DFT results

Calculations on SrHg2 (Imma) (r2SCAN-optimized geometry with lattice parameters a < b < c) with PBEsol yield an average carrier speed at the Fermi level of 6.18 ×10⁵ m/s.
With LAK, we obtain for Li2IrIn (F-43m) (DFT-r2SCAN optimised crystal structure) an average carrier speed at the Fermi level of 9.10 ×10⁵ m/s.